At the r2SCAN level, TcI2Cl2 in P2/c shows a largest atomic moment of 1.92 μB, a magnetisation of 0.00 T and a lead of parallel spins over the best other order of -29 meV per magnetic atom.
At the r2SCAN+U level, V2KCsCl6 in P-6m2 shows a largest atomic moment of 2.45 μB, a magnetisation of 0.00 T and a lead of parallel spins over the best other order of -110 meV per magnetic atom.
At the r2SCAN level, LaSrN2 in C2/m shows a largest atomic moment of 0.08 μB, a magnetisation of 0.00 T and a size of the spin polarisation at Fermi level of 99 %.
At the r2SCAN level, Cu2Ca3O4F2 in I4/mmm shows a largest atomic moment of 0.47 μB, a magnetisation of 0.00 T and a lead of parallel spins over the best other order of -43 meV per magnetic atom.
At the r2SCAN+U level, ReFeLa2O8 in I-4 shows a largest atomic moment of 3.85 μB, a magnetisation of 0.00 T and a lead of parallel spins over the best other order of -0.6 meV per magnetic atom.
At the r2SCAN+rVV10 level, NiLaCaO4 in I4mm (remark: the magnetic order is undecided) shows a largest atomic moment of 0.96 μB, a magnetisation of 0.14 T, a size of the spin polarisation at Fermi level of 100 % and a lead of parallel spins over the best other order of 2 meV per magnetic atom.
At the r2SCAN level, MnMg2BaH8 in P-3m1 shows a largest atomic moment of 0.78 μB, a magnetisation of 0.00 T and a lead of parallel spins over the best other order of -4 meV per magnetic atom.
According to r2SCAN, Co4NaS5 in P-6m2 has a largest atomic moment of 2.05 μB, a magnetisation of 0.00 T and a size of the spin polarisation at Fermi level of 0.0 %.
According to r2SCAN, Ni3MnH in P6_3/mmc has a largest atomic moment of 3.70 μB, a magnetisation of 1.32 T, a size of the spin polarisation at Fermi level of 52 % and a lead of parallel spins over the best other order of 49.7 meV per magnetic atom.
According to PBE, InPt4U in F-43m has a largest atomic moment of 1.91 μB, a magnetisation of 0.00 T, a size of the spin polarisation at Fermi level of 0.0 % and a lead of parallel spins over the best other order of -21 meV per magnetic atom.
According to r2SCAN, Fe4NaS2 in P4_2/mnm has a largest atomic moment of 2.88 μB, a magnetisation of 1.34 T, a size of the spin polarisation at Fermi level of 60 % and a lead of parallel spins over the best other order of 16 meV per magnetic atom.
According to r2SCAN, Sc2VIr5B2 in P4/mbm has a largest atomic moment of 1.16 μB, a magnetisation of 0.00 T, a size of the spin polarisation at Fermi level of 0.0 % and a lead of parallel spins over the best other order of -8 meV per magnetic atom.